First-principles data

## Ag4SiGeS6 [Cm, No. 8], pressurized to 4 GPa
PBEsol results
hole mass (harmonic mean over directions): 0.869 m_e